First-principles data

With PBEsol, we obtain for Na2LaReN4 [C2] a median of the energy distribution of optical transitions of 4.768 eV.
With r²SCAN, we obtain for a Sn(Ge) center in A15 Cr3Ge (1 out of 8) an electronic DOS in a window of about ±0.4 eV centered on the Fermi energy of 0.738 states/eV per atom.
Calculations on a (010)-oriented surface of IrAsTe [Pca2_1] (film 12.3 angstroms in thickness) with HISS+SOC yield a valence band maximum below the vacuum level of 5.53 eV.
Calculations on Ge substituting for Mg (4-fold site) in Mg3BN3 [P63/mmc] (1 in 24) with GW (G0W0@r²SCAN) yield a computed max. energy gap near EF of 1.599 eV and a computed energy of the lowest unoccupied state relative to the highest occupied state of 1.599 eV.
Calculations on 6R-TaS2 [R3m] with r²SCAN+D3(BJ) yield a lattice parameter a of 3.341 Å and a unit-cell edge length c of 35.77 Å. As measured, it has a = 3.34 Å (6R).
Calculations on Ca6SnGeO2 [Pmma] with PBE0 yield a computed band-gap energy of 1.06 eV.
Calculations on NbSn2PtTe7Se [Pm] with LDA (remark: doubtful: it includes the strain energy of another functional's geometry) yield a NbSn2PtTe8–NbSn2PtSe8 mixing energy (P2/m endmembers as reference) of 8.437 meV/atom.
Calculations on orthorhombic WO3 [Pbcn] with PBEsol yield a lattice parameter a of 7.599 Å, a b of 7.677 Å and a unit-cell edge length c of 7.508 Å.
Calculations on Ca2IrPtSn4 [Amm2] with r²SCAN yield a ΔEf of -0.70 eV per atom.
With HSE06+D3(BJ), we obtain for Bi substituting for Se (site 1 of 4) in HfSeTe [P3m1] (1 in 16) an electronic DOS in a window of about ±0.4 eV centered on the Fermi energy of 0.155 states/eV per atom.
With HSE06, we obtain for a V(Pd) (q = 0) center (site 2 of 3) in Ba2Pd4AuSb3 [P-4m2] (supercell of 30 atoms) an electronic DOS in a window of about ±0.4 eV centered on the Fermi energy of 0.412 states/eV per atom.
Calculations on a H(i) (q = 0) center in LuScCu2O2Se2 [P4mm] (supercell of 32 atoms) with r²SCAN yield a computed max. energy gap near EF of 1.267 eV and a computed energy of the lowest unoccupied state relative to the highest occupied state of 0.000 eV.
With PBEsol, we obtain for Co3Sn2 [C2/m] (remark: doubtful: it relaxed to a cell whose proportions differ from the given one's by over 8%) an electronic DOS in a window of about ±0.4 eV centered on the Fermi energy of 1.292 states/eV per atom, a spin polarization near the Fermi level of -34.83 % and a maximum site-projected spin moment of 0.455 μ_B.
Calculations on an In(Ga) center in LaPdGa [P31m] (1 out of 9) with rev-vdW-DF2 yield an electronic DOS in a window of about ±0.4 eV centered on the Fermi energy of 0.626 states/eV per atom.
Calculations on the (100) surface of YPd5Al2 [I4/mmm] (4.1 Å film) with r²SCAN yield a mean nearest-neighbour (NN) spacing of 2.580 Å, a height difference between the highest and lowest nuclei in the film of 2.268 Å and a shortest interatomic distance of 2.521 Å.
Calculations on a Se(i) (q = 0) center in Sr2YAgSe4 [P2/m] (supercell size: 32 atoms, reference: pure elements) with HSE06 (remark: doubtful: it includes the strain energy of another functional's geometry) yield a ΔEf of 1.04 eV.
Calculations on a V(Zn) (q = 0) center in BaMgAu2Zn2 [C2/m] (supercell of 24 atoms) with PBEsol yield an electronic DOS in a window of about ±0.4 eV centered on the Fermi energy of 0.433 states/eV per atom.
Calculations on a (110)-oriented surface of Ru2PtNiAl4 [P4/mmm] (film 4.3 angstroms in thickness) with HSE12 (remark: doubtful) yield an electronic DOS in a window of about ±0.2 eV centered on the Fermi energy of 0.453 states/eV per atom.
With PBEsol, we obtain for K2NbBr2I4 [C2/m] an electronic DOS in a window of about ±0.4 eV centered on the Fermi energy of 0.729 states/eV per atom.
Calculations on EuFe2P2 [I4/mmm] with CHGNet 0.3.0 (machine-learned potential) (remark: doubtful: it relaxed to a cell whose proportions differ from the given one's by over 8%) yield an average volume per atom of 15.4 Å^3/atom.
Calculations on the (110) surface of MgRh2Si [Fm-3m] (4.2 Å film) with r²SCAN+D3(BJ) yield a WF of 4.24 eV.
With WC, we obtain for Ni3Fe2Cu3 [Cmmm] a net magnetization of 0.99 μ_B/atom.
With HSE06, we obtain for SrCaAg [C2/m] an electronic DOS in a window of about ±0.2 eV centered on the Fermi energy of 0.604 states/eV per atom.
With PBEsol, we obtain for MoMnFeAl [F-43m] an electronic DOS in a window of about ±0.4 eV centered on the Fermi energy of 0.624 states/eV per atom.